[WC] SnSi4C5 (P3m1): computed band-gap energy = 0.9 eV
[GGA-PBEsol] Ti2NiAl5 intermetallic (P2, monoclinic), at p = 8 GPa: density of states N(E) averaged over approximately E_F ± 0.2 eV = 0.579 states/eV per atom